AgGaSnSe4 (space group I-4, tetragonal); r2SCAN and r2SCAN+rVV10; highest infrared-active longitudinal optical mode frequency 264 cm⁻¹
Zn4B6O12S (space group I-43m, cubic); r2SCAN meta-GGA; highest infrared-active longitudinal optical mode frequency 1150 cm⁻¹
Ba3Se2S (space group P-3m1, trigonal); r2SCAN and r2SCAN+rVV10; highest infrared-active longitudinal optical mode frequency 235 cm⁻¹
Cs2HgO2 (space group I4/mmm, tetragonal); r2SCAN and r2SCAN+rVV10; highest infrared-active longitudinal optical mode frequency 686 cm⁻¹